Simulation summary

Within PBEsol ΔSCF on r²SCAN+rVV10 geometries, a surface Al atom (bonded to 3 O, and to N of the adsorbate; 0.2 Å above the adsorbate-free surface's top heavy atom) beside intact adsorbed N2 on bare (0001) surface of α-Al2O3 (coverage = 0.73/nm2) (remark: its calibration, in a metal, may not carry over) is found to have an Al 2p3/2 core-electron binding energy (CEBE) from the adsorbate-free substrate's vacuum level on a scale anchored to one measured line of 78.86 eV.